We ran BLYP on Nb8Ni2SnSi [P422] and found that its volume is 17.9 Å³ per atom.
When the (010) surface of AlBN2 [Pmc21] (15.1 Å film) is calculated with hybrid DFT (HSE06), the electron affinity is 2.72 eV.